Simulation summary

## NbV2W9 (space group #71)
r2SCAN+SOC results
energy of mixing ΔE_mix (reference states: VW3 and NbW3, both in space group Fm-3m): 9.692 meV/atom